Calculated properties

At the HSE06 level, TaRh2Al in P4/mmm shows a density of states within about 0.2 eV of the Fermi energy of 0.384 states/eV per atom, a mean magnitude of the group velocity on the Fermi surface of 7.548 10⁵ m/s, a Voigt–Reuss–Hill shear modulus of 119.5 GPa, an E_Hill of 308.0 GPa, an elastic modulus C11 of 421.8 GPa and an elastic modulus C12 of 143.4 GPa.

According to vdW-DF3-opt1, WPtCd in P4/nmm has a density of states within about 0.2 eV of the Fermi energy of 0.448 states/eV per atom.

At the PBEsol level, CsNa2As in R3m (constrained to the CsNa2P lattice) shows a density of states within about 0.2 eV of the Fermi energy of 0.196 states/eV per atom and a mean magnitude of the group velocity on the Fermi surface of 1.319 10⁵ m/s.

At the PBEsol level, PdAu2Zn2 in R-3m (-0.5% biaxial strain in the (0001) plane) shows a density of states within about 0.2 eV of the Fermi energy of 0.213 states/eV per atom, a strain energy of 0.584 meV atom⁻¹ and a mean in-plane stress (negative in compression) of -1.278 GPa.

According to HSE06, InGa3N2As2 in R3m has a density of states within about 0.2 eV of the Fermi energy of 0.128 states/eV per atom.

According to mBEEF, ordered Hf0.5Ti0.5Ru in P4/mmm has a density of states within about 0.2 eV of the Fermi energy of 0.223 states/eV per atom.

At the PBEsol level, Hf2ZrTiN4 in Pmm2 shows a density of states within about 0.2 eV of the Fermi energy of 0.346 states/eV per atom, a Voigt–Reuss–Hill shear modulus of 172.1 GPa, an E_Hill of 427.5 GPa, an isotropic Poisson ratio (VRH) of 0.242, a longitudinal acoustic velocity (polycrystalline average) of 6.984 km s⁻¹ and a polycrystalline transverse sound velocity of 4.075 km s⁻¹.

According to HSE12, η-Ti3N2 in R-3m (at 5 GPa) has a density of states within about 0.2 eV of the Fermi energy of 0.216 states/eV per atom.